Simulation summary

* Rb2Ce(BO3)2 in R-3m, no. 166: DFT-r2SCAN electron density-of-states effective mass 29 m₀, effective density of states in the conduction band at room temperature 3.9e+21 cm⁻³, energy separation between the two lowest conduction bands 0.15 eV, hole mass 2.4 m₀, m*_DOS,h 3.6 m₀, effective density of states for holes at room temperature 1.7e+20 cm⁻³
* LaMo3(BO3)4 in R32, no. 155: r2SCAN+U electron density-of-states effective mass 30 m₀, effective density of states in the conduction band at room temperature 4.2e+21 cm⁻³, energy separation to the next conduction band of the same spin 0.00 eV, hole mass 11 m₀, m*_DOS,h 8.9 m₀, effective density of states for holes at room temperature 6.7e+20 cm⁻³
* α-quartz silicon dioxide in P3_221, no. 154: DFT-r2SCAN electron density-of-states effective mass 0.50 m₀, effective density of states in the conduction band at room temperature 8.8e+18 cm⁻³, energy separation between the two lowest conduction bands 3.34 eV, hole mass 4.8 m₀, m*_DOS,h 12 m₀, effective density of states for holes at room temperature 1e+21 cm⁻³
* FrCaI3 in P6_3/mmc, no. 194: r2SCAN+rVV10 electron density-of-states effective mass 0.77 m₀, effective density of states in the conduction band at room temperature 1.7e+19 cm⁻³, energy separation between the two lowest conduction bands 0.61 eV, hole mass 1.2 m₀, m*_DOS,h 1.3 m₀, effective density of states for holes at room temperature 3.7e+19 cm⁻³
* Ag2F3 in C2/c: DFT-r2SCAN electron density-of-states effective mass 5.8 m₀, effective density of states in the conduction band at room temperature 3.5e+20 cm⁻³, energy separation to the next conduction band of the same spin 0.00 eV, hole mass 3.2 m₀, m*_DOS,h 3.4 m₀, effective density of states for holes at room temperature 1.6e+20 cm⁻³
* Cs2SrCaI6 in Fm-3m: r2SCAN+rVV10 electron density-of-states effective mass 1.4 m₀, effective density of states in the conduction band at room temperature 4.1e+19 cm⁻³, energy separation between the two lowest conduction bands 0.00 eV, hole mass 1.4 m₀, m*_DOS,h 5.7 m₀, effective density of states for holes at room temperature 3.4e+20 cm⁻³
* C18H12N2NiO4 in C2/m, no. 12: r2SCAN+rVV10 electron density-of-states effective mass 4.3 m₀, effective density of states in the conduction band at room temperature 2.2e+20 cm⁻³, energy separation to the next conduction band of the same spin 0.01 eV, hole mass 45 m₀, m*_DOS,h 12 m₀, effective density of states for holes at room temperature 1e+21 cm⁻³
* Cu2MgF8 in P21/c: DFT-r2SCAN electron density-of-states effective mass 3.6 m₀, effective density of states in the conduction band at room temperature 1.7e+20 cm⁻³, energy separation between the two lowest conduction bands 0.00 eV, hole mass 4.3 m₀, m*_DOS,h 19 m₀, effective density of states for holes at room temperature 2e+21 cm⁻³
* Ba2CeO4 in I4/mmm, no. 139: DFT-r2SCAN electron density-of-states effective mass 45 m₀, effective density of states in the conduction band at room temperature 7.5e+21 cm⁻³, energy separation between the two lowest conduction bands 0.14 eV, hole mass 6.4 m₀, m*_DOS,h 15 m₀, effective density of states for holes at room temperature 1.5e+21 cm⁻³
* CsTh2(PO4)3 in C2/c, no. 15: DFT-r2SCAN electron density-of-states effective mass 20 m₀, effective density of states in the conduction band at room temperature 2.3e+21 cm⁻³, energy separation between the two lowest conduction bands 0.00 eV, hole mass 4.4 m₀, m*_DOS,h 5.4 m₀, effective density of states for holes at room temperature 3.2e+20 cm⁻³
* C12H8O2N4 in C2/m, no. 12: r2SCAN+rVV10 electron density-of-states effective mass 3.7 m₀, effective density of states in the conduction band at room temperature 1.8e+20 cm⁻³, energy separation between the two lowest conduction bands 2.10 eV, hole mass 2.7 m₀, m*_DOS,h 2.9 m₀, effective density of states for holes at room temperature 1.2e+20 cm⁻³
* SrHgCd2F8 in Pmmm, no. 47: DFT-r2SCAN electron density-of-states effective mass 0.51 m₀, effective density of states in the conduction band at room temperature 9e+18 cm⁻³, energy separation between the two lowest conduction bands 3.03 eV, hole mass 4.5 m₀, m*_DOS,h 7.7 m₀, effective density of states for holes at room temperature 5.3e+20 cm⁻³
* Tl2La2PaS6 in C2/m, no. 12: r2SCAN+rVV10 electron density-of-states effective mass 3.1 m₀, effective density of states in the conduction band at room temperature 1.4e+20 cm⁻³, energy separation to the next conduction band of the same spin 0.00 eV, separation between the spin-up and spin-down conduction band minima 0.09 eV, hole mass 33 m₀, m*_DOS,h 9.3 m₀
* K2MnZr2Se6 in C2/m, no. 12: r2SCAN+rVV10 electron density-of-states effective mass 2.4 m₀, effective density of states in the conduction band at room temperature 9.5e+19 cm⁻³, energy separation to the next conduction band of the same spin 0.00 eV, hole mass 3.1 m₀, m*_DOS,h 8.3 m₀, effective density of states for holes at room temperature 6e+20 cm⁻³
* SrCoO2Br in Cmcm, no. 63: r2SCAN+U electron density-of-states effective mass 4.0 m₀, effective density of states in the conduction band at room temperature 2e+20 cm⁻³, energy separation to the next conduction band of the same spin 0.57 eV, hole mass 5.1 m₀, m*_DOS,h 7.8 m₀, effective density of states for holes at room temperature 5.4e+20 cm⁻³
* LaRhTeO6 in P-31c, no. 163: DFT-r2SCAN electron density-of-states effective mass 9.8 m₀, effective density of states in the conduction band at room temperature 7.7e+20 cm⁻³, energy separation between the two lowest conduction bands 0.00 eV, hole mass 7.6 m₀, m*_DOS,h 21 m₀, effective density of states for holes at room temperature 2.4e+21 cm⁻³
* RbPu2Br7 in Cmmm: r2SCAN+rVV10 electron density-of-states effective mass 6.8 m₀, effective density of states in the conduction band at room temperature 4.5e+20 cm⁻³, energy separation to the next conduction band of the same spin 0.02 eV, m*_DOS,h 21 m₀, effective density of states for holes at room temperature 2.4e+21 cm⁻³, energy separation to the next valence band of the same spin 0.01 eV
* Cs2PtTeO6 in P-3m1: DFT-r2SCAN electron density-of-states effective mass 9.8 m₀, effective density of states in the conduction band at room temperature 7.7e+20 cm⁻³, energy separation between the two lowest conduction bands 0.00 eV, hole mass 8.7 m₀, m*_DOS,h 16 m₀, effective density of states for holes at room temperature 1.7e+21 cm⁻³
* LaAg3Cl6 in R-3, no. 148: r2SCAN+rVV10 electron density-of-states effective mass 0.49 m₀, effective density of states in the conduction band at room temperature 8.7e+18 cm⁻³, energy separation between the two lowest conduction bands 0.18 eV, hole mass 7.3 m₀, m*_DOS,h 16 m₀, effective density of states for holes at room temperature 1.6e+21 cm⁻³
* LiTbSe2 in R-3m, no. 166: DFT-r2SCAN electron density-of-states effective mass 1.1 m₀, effective density of states in the conduction band at room temperature 3.1e+19 cm⁻³, energy separation between the two lowest conduction bands 2.66 eV, hole mass 0.76 m₀, m*_DOS,h 2.1 m₀, effective density of states for holes at room temperature 7.4e+19 cm⁻³
* RbMnPdCl6 in Cm, no. 8: r2SCAN+U+rVV10 electron density-of-states effective mass 3.1 m₀, effective density of states in the conduction band at room temperature 1.4e+20 cm⁻³, energy separation to the next conduction band of the same spin 0.74 eV, hole mass 0.87 m₀, m*_DOS,h 3.6 m₀, effective density of states for holes at room temperature 1.7e+20 cm⁻³
* Na3In3IrO8 in R-3m, no. 166: DFT-r2SCAN electron density-of-states effective mass 1.7 m₀, effective density of states in the conduction band at room temperature 5.4e+19 cm⁻³, energy separation to the next conduction band of the same spin 1.59 eV, separation between the spin-up and spin-down conduction band minima 1.42 eV, hole mass 4.6 m₀, m*_DOS,h 6.5 m₀
* MgCrP4O12 in C2/c, no. 15: r2SCAN+U electron density-of-states effective mass 2.2 m₀, effective density of states in the conduction band at room temperature 8.2e+19 cm⁻³, energy separation to the next conduction band of the same spin 0.40 eV, separation between the spin-up and spin-down conduction band minima 1.27 eV, hole mass 26 m₀, m*_DOS,h 9.3 m₀
* ZnSnSbAs in R3m, no. 160: r2SCAN+rVV10 electron density-of-states effective mass 0.44 m₀, effective density of states in the conduction band at room temperature 7.4e+18 cm⁻³, energy separation between the two lowest conduction bands 0.82 eV, hole mass 0.24 m₀, m*_DOS,h 0.70 m₀, effective density of states for holes at room temperature 1.5e+19 cm⁻³
* K2Y2NpO6 in C2/m, no. 12: DFT-r2SCAN electron density-of-states effective mass 10 m₀, effective density of states in the conduction band at room temperature 8e+20 cm⁻³, energy separation to the next conduction band of the same spin 0.04 eV, hole mass 25 m₀, m*_DOS,h 15 m₀, effective density of states for holes at room temperature 1.4e+21 cm⁻³
* HfTiGe2O8 in I-4m2, no. 119: DFT-r2SCAN electron density-of-states effective mass 9.0 m₀, effective density of states in the conduction band at room temperature 6.8e+20 cm⁻³, energy separation between the two lowest conduction bands 0.28 eV, hole mass 2.2 m₀, m*_DOS,h 4.7 m₀, effective density of states for holes at room temperature 2.5e+20 cm⁻³
* Li4CuO3 in Cc, no. 9: DFT-r2SCAN electron density-of-states effective mass 19 m₀, effective density of states in the conduction band at room temperature 2.1e+21 cm⁻³, energy separation to the next conduction band of the same spin 0.01 eV, hole mass 4.0 m₀, m*_DOS,h 6.4 m₀, effective density of states for holes at room temperature 4.1e+20 cm⁻³
* calcium imide (CaNH) in Pnma, no. 62: DFT-r2SCAN electron density-of-states effective mass 0.38 m₀, effective density of states in the conduction band at room temperature 5.8e+18 cm⁻³, energy separation between the two lowest conduction bands 0.92 eV, hole mass 0.69 m₀, m*_DOS,h 1.1 m₀, effective density of states for holes at room temperature 2.8e+19 cm⁻³
* KCuTe in P-6m2: r2SCAN+rVV10 electron density-of-states effective mass 0.22 m₀, effective density of states in the conduction band at room temperature 2.7e+18 cm⁻³, energy separation between the two lowest conduction bands 1.29 eV, hole mass 0.41 m₀, m*_DOS,h 1.1 m₀, effective density of states for holes at room temperature 3.1e+19 cm⁻³
* KPbB5O9 in P2_1/c, no. 14: DFT-r2SCAN electron density-of-states effective mass 2.5 m₀, effective density of states in the conduction band at room temperature 1e+20 cm⁻³, energy separation between the two lowest conduction bands 0.01 eV, hole mass 9.5 m₀, m*_DOS,h 10 m₀, effective density of states for holes at room temperature 8.1e+20 cm⁻³
* USn2F8 in C2/m: r2SCAN+rVV10 electron density-of-states effective mass 13 m₀, effective density of states in the conduction band at room temperature 1.2e+21 cm⁻³, energy separation to the next conduction band of the same spin 0.10 eV, separation between the spin-up and spin-down conduction band minima 0.95 eV, hole mass 26 m₀, m*_DOS,h 13 m₀
* BP4S3Br3 in P2_1/m, no. 11: r2SCAN+rVV10 electron density-of-states effective mass 4.1 m₀, effective density of states in the conduction band at room temperature 2.1e+20 cm⁻³, energy separation between the two lowest conduction bands 0.00 eV, hole mass 3.1 m₀, m*_DOS,h 3.3 m₀, effective density of states for holes at room temperature 1.5e+20 cm⁻³